crystal, symmetry, functional, ρ [g/cm³], energy above the convex hull of competing phases [meV/atom], cohesion energy [eV atom⁻¹], DOS at the Fermi level [per eV per atom]
Ba2La2NiAs4 (barium lanthanum nickel arsenide), "P63/mmc, no. 194", r2SCAN, 5.72, 125, 4.40, 0.72